formula	space group	case	method	remark	surface energy [J/m2]
rhombohedral Ti<sub>2</sub>NbMoC<sub>4</sub>(11-20) surface	R-3m	d<sub>slab</sub> = 6.1 Å	r2SCAN+SOC	doubtful: it includes the strain energy of another functional's geometry	3.28
tetragonal Ag<sub>8</sub>As(100) surface	I4/mmm	d<sub>slab</sub> = 17.3 Å	DFT (PBEsol)	-	1.14
PdCu4	C2/m	(010) surface, 3.7 Å film	mBEEF	doubtful: it includes the strain energy of another functional's geometry	1.46
YNiP2	I-4m2	(100) surface, 9.4 Å film	r2SCAN+rVV10	-	1.91
Lu2Cu2In	P4/mbm	(100) surface, 3.6 Å film	r2SCAN+D3(BJ)-ATM	doubtful: it includes the strain energy of another functional's geometry	1.59
tetragonal FeRhPd(100) surface	P4/nmm	d<sub>slab</sub> = 6.7 Å	hybrid DFT (HSE06)	doubtful: it includes the strain energy of another functional's geometry	1.79
orthorhombic SrAgZn<sub>2</sub>In(100) surface	Imm2	d<sub>slab</sub> = 8.7 Å	hybrid DFT (HSE06)	doubtful: it includes the strain energy of another functional's geometry	0.73
cubic MgYPdAg(110) surface	F-43m	d<sub>slab</sub> = 16.8 Å	hybrid DFT (HSE06)	doubtful: it includes the strain energy of another functional's geometry	0.94
trigonal Ti<sub>2</sub>NbAl<sub>3</sub>(10-10) surface	P-3m1	d<sub>slab</sub> = 7.8 Å	DFT (PBEsol)	-	2.05
hexagonal SrPdSb(11-20) surface	P-6m2	d<sub>slab</sub> = 4.5 Å	hybrid DFT (HSE06)	doubtful: it includes the strain energy of another functional's geometry	0.83
orthorhombic Cu<sub>2</sub>HgGeS<sub>2</sub>Te<sub>2</sub>(110) surface	Fmm2	d<sub>slab</sub> = 14.5 Å	SG4	doubtful: it includes the strain energy of another functional's geometry	0.37
trigonal Nb<sub>6</sub>CN<sub>2</sub>(10-10) surface	P-31m	d<sub>slab</sub> = 18.4 Å	vdW-DF3-opt2	doubtful: it includes the strain energy of another functional's geometry	2.98
hexagonal MgNi<sub>2</sub>In(10-10) surface	P6<sub>3</sub>/mmc	d<sub>slab</sub> = 7.4 Å	DFT (PBEsol)	-	1.81
rhombohedral Rh<sub>2</sub>Co<sub>4</sub>Pt(11-20) surface	R3m	d<sub>slab</sub> = 5.2 Å	PET-OMat-S (machine-learned potential)	-	2.30
La2Pt3PdSn2	P3m1	(11-20) surface, 11.5 Å film	DFT (r2SCAN)	-	1.11
Ni4Al	I4/m	(001) surface, 7.1 Å film	r2SCAN+rVV10	-	2.80
Be2ZnTe3	Cc	(010) surface, 12.2 Å film	DFT (PBEsol)	-	0.43
Zn3S2Te	Imm2	(010) surface, 11.9 Å film	DFT (LDA)	doubtful: it includes the strain energy of another functional's geometry	0.59
rhombohedral Ru<sub>5</sub>Rh(10-10) surface	R32	d<sub>slab</sub> = 5.4 Å	r2SCAN+D3(BJ)	doubtful: it includes the strain energy of another functional's geometry	3.92
cubic Rb<sub>2</sub>PtH<sub>6</sub>(110) surface	Fm-3m	d<sub>slab</sub> = 6.0 Å	rVV10	doubtful: it includes the strain energy of another functional's geometry	0.27
HfCrSi	Pnma	(010) surface, 5.1 Å film	r2SCAN+rVV10	doubtful: it includes the strain energy of another functional's geometry	2.55
SrZnCl4	I41/a	(001) surface, 3.6 Å film	hybrid DFT (HSE06)	-	0.17
tetragonal Ti<sub>5</sub>Se<sub>4</sub>(001) surface	I4/m	d<sub>slab</sub> = 5.1 Å	DFT (LDA)	doubtful: it includes the strain energy of another functional's geometry	1.53
tetragonal Ca<sub>2</sub>Sn<sub>2</sub>AsP(110) surface	P4mm	d<sub>slab</sub> = 8.9 Å	BEEF-vdW	doubtful: it includes the strain energy of another functional's geometry	0.45
orthorhombic Ca<sub>3</sub>VN<sub>3</sub>(001) surface	Cmcm	d<sub>slab</sub> = 10.0 Å	DFT (LDA)	doubtful: it includes the strain energy of another functional's geometry	1.10
Hf5In	P-62m	(10-10) surface, 9.4 Å film	MACE-MPA-0 (machine-learned potential)	-	1.97
tetragonal ZrNiSi(001) surface	P4/nmm	d<sub>slab</sub> = 19.0 Å	r2SCAN+rVV10	-	2.02
tetragonal HfNb<sub>2</sub>N(100) surface	P4/nmm	d<sub>slab</sub> = 9.7 Å	mBEEF	doubtful: it includes the strain energy of another functional's geometry	2.27
cubic ZrNi<sub>2</sub>Sn(110) surface	Fm-3m	d<sub>slab</sub> = 8.8 Å	DFT (LDA)	-	1.91
orthorhombic CoSn<sub>4</sub>(010) surface	Ccce	d<sub>slab</sub> = 23.0 Å	DFT (r2SCAN)	doubtful: this method may have relaxed the cell to another structure than the given one	0.54
orthorhombic BaCrO<sub>4</sub>(100) surface	Pnma	d<sub>slab</sub> = 9.0 Å	DFT (r2SCAN)	-	0.54
rhombohedral GaAl<sub>4</sub>AsSb<sub>4</sub>(11-20) surface	R3m	d<sub>slab</sub> = 8.6 Å	vdW-DF-cx	doubtful: it includes the strain energy of another functional's geometry	0.68